First-principles data

crystal  symmetry  theory  result
Tl2AgHg2Br8  No. 12  r2SCAN+rVV10  mean Bader charge (Tl) 0.72 e; mean Bader charge (Ag) 0.61 e; mean Bader charge (Hg) 0.71 e; mean Bader charge (Br) -0.43 e
Pb2HgCrO6  No. 2  r2SCAN+rVV10  energy above hull 0.0 meV/atom; cohesive energy 4.23 eV/atom; density 7.75 g/cm³; formation energy with spin-orbit coupling -1.395 eV/atom